compound & symmetry & functional & result & expt. \\
\hline
Fe2Pd7Cu2 & C2/m & r2SCAN+SOC & magnetic anisotropy constant K 0.27 MJ/m³; magnetocrystalline anisotropy energy 0.13 meV per magnetic atom; μ₀H_K 1.1 T; κ (magnetic hardness) 0.94; BH_max limit 78 kJ/m³ & - \\
MgMn4Pd5 & Pmmm & r2SCAN+SOC & magnetic anisotropy constant K 0.17 MJ/m³; magnetocrystalline anisotropy energy 0.039 meV per magnetic atom & - \\
tetragonal NiFeTe2 & P-4m2 & r2SCAN+SOC & magnetic anisotropy constant K -0.21 MJ/m³; magnetocrystalline anisotropy energy -0.12 meV per magnetic atom & - \\
orthorhombic triiron silicide & Immm & r2SCAN+SOC & magnetic anisotropy constant K 0.11 MJ/m³; magnetocrystalline anisotropy energy 0.010 meV per magnetic atom; μ₀H_K 0.15 T; κ (magnetic hardness) 0.20; BH_max limit 201 kJ/m³ & Fe3Si (D0_3 (AlFe3 type), Fm-3m): magnetic anisotropy constant = 0.0108 MJ/m³ (0 K) \\
NiRhIr2 & Pmm2 & r2SCAN+SOC & magnetic anisotropy constant K 1.68 MJ/m³; magnetocrystalline anisotropy energy 0.55 meV per magnetic atom & - \\
tetragonal NiPd6In & P4/mmm & r2SCAN+SOC & magnetic anisotropy constant K 0.14 MJ/m³; magnetocrystalline anisotropy energy 0.10 meV per magnetic atom & - \\
monoclinic VNi2Pt8 & C2/m & r2SCAN+SOC & magnetic anisotropy constant K 0.56 MJ/m³; magnetocrystalline anisotropy energy 0.18 meV per magnetic atom & - \\
orthorhombic iron(III) arsenate & Pmn21 & r2SCAN+SOC & magnetic anisotropy constant K 0.061 MJ/m³; magnetocrystalline anisotropy energy 0.025 meV per magnetic atom & - \\
BaCr(AsO4)2 & C2/m & r2SCAN+SOC & magnetic anisotropy constant K 0.088 MJ/m³; magnetocrystalline anisotropy energy 0.094 meV per magnetic atom & - \\
orthorhombic VPdSi & Pnma & r2SCAN+SOC & magnetic anisotropy constant K 0.13 MJ/m³; magnetocrystalline anisotropy energy 0.036 meV per magnetic atom & - \\
tetragonal Sr2CoSbN & P4/mmm & r2SCAN+SOC & magnetic anisotropy constant K -0.62 MJ/m³; magnetocrystalline anisotropy energy -0.45 meV per magnetic atom & - \\
monoclinic VRhPt & C2/m & r2SCAN+SOC & magnetic anisotropy constant K 0.67 MJ/m³; magnetocrystalline anisotropy energy 0.18 meV per magnetic atom & - \\